Calculations on a defect pair of silicon replacing indium and magnesium replacing indium (Si_In–Mg_In) in InP (indium monophosphide) (charge 0, Cs symmetry, local vibrational mode: the 9th highest of 12 found about its light atoms, in a phonon gap) with r2SCAN (remark: further local modes may be missing) yield a fractional contribution of the defect's silicon atom to the kinetic energy of the mode of 0.21, a kinetic energy fraction of the mode localized on a P neighbor at 2.31 Å from the defect Si of 0.12, a squared amplitude of the normalised mass-weighted eigenvector on a P atom 2.32 Å from the defect Si, larger of 2 such values of 0.12, a fractional contribution of the defect's magnesium atom to the kinetic energy of the mode of 0.07, a fraction of the mode's kinetic energy on a P atom 2.32 Å from the defect's Si atom (smaller fraction of 2 such atoms) of 0.05 and a kinetic energy fraction of the mode localized on a P neighbor at 2.28 Å from the defect Si of 0.04.
With transition-state theory on r2SCAN+rVV10, we obtain for an Y adatom on Rh(100) (remark: this method missed its lab check on barriers; the program warned about an electronic state) a per-path rate constant for hopping in the lowest-barrier direction at 25 °C of 6000 s⁻¹, a per-path rate constant for hopping in the lowest-barrier direction at 100 °C of 310000 s⁻¹, a per-path rate constant for hopping in the lowest-barrier direction at 250 °C of 2.7e+07 s⁻¹ and a per-path rate constant for hopping in the lowest-barrier direction at 400 °C of 3.3e+08 s⁻¹.
With r2SCAN, we obtain for a substitutional P at the Si of a dangling bond backed by two N and one O, close to the interface between a Si2N2O overlayer and Si(001) (at a depth of 3.5 Å in amorphous Si2N2O from interface 1) (remark: one site in one model; not checked against measurements) a passivation reaction energy (negative if exothermic) exchanging atoms with black P and Si (Fermi level at mid-gap of Si) of 0.29 eV.
With PBEsol on r2SCAN+rVV10 geometries, we obtain for a free-standing (111) film of 5 cation layers cut from rhombohedral (R3) HfO2 (indexed on a 5.1 × 5.1 × 5.1 Å cell, with 2 × (O replaced by 2 F) on each face per 44 Å² cell, faces named by its polarization as cut) (remark: not checked against measurements; the film left that phase as it relaxed, and what it became depends on the search; rough, as the bare film leaves this phase) a reaction energy ΔEr of the pristine film with HF, releasing H2O, per O replaced by 2 F (negative if favourable) of -2.016 eV.
Calculations on the TS of the protolysis TaCl5(g) + PH3(g) → Ta(PH2)Cl4(g) + HCl(g) (singlet pathway) with ωB97X-D3(BJ) yield a modulus of the imaginary frequency ω‡ of 564 cm-1 and a Hirshfeld fragment charge (first reactant) of -0.05 e.
Calculations on a Zr atom (bonded to 6 O at 2.03 to 2.22 Å; 3.3 Å from the defect's centre; 3.7 Å into the amorphous ZrO2 from the interface) at an O vacancy (charge -2; 4.2 Å into the amorphous ZrO2 from the interface) in a stack of amorphous ZrO2 on amorphous Al2O3 with HSE06 (remark: one small model of the interface) yield a net charge on Zr from ground-state IAO population analysis of 1.32 e.
With r2SCAN+rVV10 on rescaled rev-vdW-DF2 geometries, we obtain for subsurface interstitial F under the Nb(110) surface (1.6 F atoms/nm², most stable site 2.15 to 4.3 Å deep) (remark: the same calculation in rev-vdW-DF2 missed its lab check on pure metals) an absorption energy E_abs of F referenced to HF(g) − 1/2 H2(g) (negative when exothermic) of 0.37 eV and an E − E(F on surface) of 2.70 eV.
Calculations on one B atom on free-standing monolayer h-BN with a four-atom hole (one B and its three neighbours) (at its landing site) with RPBE-D3(0) on r2SCAN+rVV10 geometries (remark: bonds of the sheet break open) yield a total spin moment Ms of 1 Bohr magnetons.
With r2SCAN+rVV10//rev-vdW-DF2, we obtain for the reaction Ni(acac)2* → Ni(acac)* + acac* on Al/Ni-terminated NiAl(110) precovered with 21.9 Ni per nm² (1.64 nm² cell, acac: acetylacetonate) (remark: the same calculation in rev-vdW-DF2 missed its lab check on clean surfaces' barriers; may include the slab's own magnetism; only an estimate, as no saddle converged; it binds differently on the clean surface; the clean surface's value is doubtful) a ΔΔE_TS (covered − clean, each vs. gas phase) of -1.02 eV.
With r2SCAN on r2SCAN+rVV10 geometries, we obtain for a surface Zr atom (bonded to 5 O, and to Cl of the adsorbate; 0.8 Å below the adsorbate-free surface's top heavy atom) beside the adsorbed product of the step TiCl3* → TiCl2* + Cl* (earlier: TiCl4 dissociates at its bond to Cl) on bare, unpassivated (-111) surface of the monoclinic polymorph of ZrO2 (surface concentration Γ = 0.75 nm⁻²) (remark: the product may have lower forms) an initial-state Bader charge of Zr (no core hole) of 2.60 e and a q_Bader(Zr) with the core hole (hole charge included) of 2.65 e.
With DD-r2SCAN, we obtain for B on C's site next to Be on C's site in C (space group Fd-3m) (in its lowest form at each charge) a transition level ε(0/−) measured from the VBM of 0.82 eV, a pressure coefficient of ε(0/-1) − EV of -2 meV/GPa and a d(EC − ET)/dp, 0/-1 level of 7 meV/GPa.
Calculations on a surface O atom (bonded to Si, and to Al of the adsorbate; 0.4 Å below the adsorbate-free surface's top heavy atom) beside the adsorbed product of the step O-AlEt2* → O-AlHEt* + CH2=CH2 (earlier: AlEt3 monomer binds at O-H and loses Et as C2H6) on α-cristobalite SiO2(101) slab with single (Q3) silanols at a coverage of 4.9 nm⁻² (surface concentration Γ = 0.61 nm⁻²) with r2SCAN on r2SCAN+rVV10 geometries (remark: the product may have lower forms) yield an initial-state Bader charge of O (no core hole) of -1.63 e and a q_Bader(O) with the core hole (hole charge included) of -0.90 e.
Calculations on an isolated pair of neutral Lu and Ta atoms (lowest electronic state found) with scalar-relativistic r2SCAN yield an energy gap between the two lowest electronic configurations found at 0.4 Å of 0.69 eV, an energy gap between the two lowest electronic configurations found at 0.45 Å of 0.13 eV, an energy gap between the two lowest electronic configurations found at 0.8 Å of 0.52 eV, an energy gap between the two lowest electronic configurations found at 0.9 Å of 0.90 eV, an energy gap between the two lowest electronic configurations found at 1 Å of 0.90 eV and an energy gap between the two lowest electronic configurations found at 1.1 Å of 0.93 eV.
Calculations on orthorhombic ZrSi2 (zirconium disilicide) (space group No. 63) (C49 structure with c < a < b, stretched along [001], all other stresses fully relaxed) with r2SCAN (remark: not checked against measurements; in r2SCAN an instability sets in before the peak) yield an ε_eng at peak tensile stress of 25 %.
Calculations on an In atom (with a share of the trapped electrons; neighbours O at 2.14, 2.18, 2.25 and 2.38 Å; nearest metal In at 3.00 Å; 1.71 Å from the defect) at an O vacancy with one H 2.2 Å away (charge -1; as H on metal; the missing O was bonded to 2 In and 1 Zn; the metals nearest to the vacant site are Zn at 1.7 Å, In at 1.7 Å, In at 1.9 Å, Zn at 3.1 Å and Zn at 3.5 Å) in a-InZnO (In:Zn = 1:1) with r2SCAN (remark: such values missed their lab check, which had only other elements; a learned potential made the glass; it may ionize in a larger cell; metals trap two of the electrons, and in HSE06 such forms are almost never as stable as charge +1) yield a nuclear quadrupole interaction constant C_Q(¹¹⁵In) of -225 MHz and an asymmetry ηQ of the quadrupole coupling tensor of 0.45.
Calculations on F-43m BAs containing 5.7×10²⁰ cm⁻³ of S_As defects (1.56% of As sites) (regularly spaced neutral dopants, constrained to the pristine r2SCAN cell, no SO coupling) with LAK on r2SCAN geometries (remark: the same calculation in HSE06 missed its lab check) yield a calculated change in Eg with doping (host-like valence edge to host-like conduction edge) of -0.036 eV.
With PBEsol, we obtain for a kink in a ledge lying along [-111] on the (211) surface plane of cubic W (wolfram) (space group No. 229) (W atom with coordination number 13 (cutoff 3.28 Å) on the unreconstructed (15 5 8) vicinal surface, kink spacing 8.2 Å, terrace width 10.7 Å) an outward displacement from the bulk position normal to the vicinal surface of 0.01 Å, a mean bond strain with respect to the bulk crystal of -0.8 % and a centre of gravity of the occupied d states referenced to the Fermi energy of -3.11 eV.
Calculations on an O dangling bond on an O with a single Si neighbor near the interface of amorphous SiO2 on single-layer MoS2 (at a depth of 2.4 Å in amorphous SiO2 from interface 2) with TASK (remark: one site in one model; shallow levels aren't counted) yield a most stable charge state for EF at the valence band maximum of monolayer MoS2 of 0.00 e and a thermodynamically stable charge state q at EF = Ec of monolayer MoS2 of -1 e.
With PBEsol, we obtain for adsorbed atomic O on the (111) surface of Co (space group Fm-3m) (unreconstructed, with the B step (close-packed, with a triangular microfacet), on the vicinal (332) surface with terraces 11.3 Å wide, one O per 7.3 Å of step, with O at the step, in an fcc hollow, bonded to 2 Co of the step's edge and 1 Co of the terrace) a z − z(unrelaxed step edge) of 1.13 Å, a Δx from the unrelaxed step edge (+x towards the lower terrace) of -0.53 Å and a minimum O-Co distance of 1.81 Å.
Calculations on a defect pair of an oxygen monovacancy and gallium replacing germanium (V_O–Ga_Ge) in rutile germanium oxide (charge 0, spin 1/2, about Cs symmetry, nucleus: O with 2 Ge at 1.86 to 1.88 Å and 1 Ga at 1.89 Å, 1.86 Å from the atom with the most spin) with r2SCAN on HSE06 geometries (remark: this charge is never the stable one) yield an oxygen-17 quadrupole coupling constant (QCC) of 8.00 MHz and a spin-up minus spin-down electron count in the atom's Voronoi cell of 0.081 electrons.
Calculations on Ni on Al's site in Ga3AlP4 (space group P-43m) (an ordered alloy) with DD-RSH-CAM yield a dNN(Ni–P) at q = 0 of 2.36 Å, a distance of the Ni atom from the lattice site, charge 0 of 0.07 Å, a dNN(Ni–P) at q = -1 of 2.36 Å and a distance of the Ni atom from the lattice site, charge -1 of 0.10 Å.
With B3LYP-D4/C-PCM with no outer waters, we obtain for [Pt(NH3)(OH)4(H2O)] in aqueous solution (S = 0 state in an octahedral environment) a highest harmonic vibrational frequency of 3779 cm-1.
With ωB97M-V//r2SCAN+rVV10, we obtain for AlMe2(OiPr) adsorbed on a free monolayer of WS2 (molecular adsorbate, areal density 0.72 nm⁻²) (remark: not checked against measurements; counts from the monomer, though the vapour can be largely dimers) an E_slab+ads − E_slab − E_ads,free of -0.78 eV.
Calculations on an O atom (bonded to 3 Ga at 1.82 to 1.93 Å) in a-InGaO (In:Ga = 1:5) (defect-free, melt-quenched sample 6) with r2SCAN (remark: such values missed their lab check; a learned potential made the glass) yield a C_Q(¹⁷O) of 6.31 MHz and an asymmetry ηQ of the quadrupole coupling tensor of 0.20.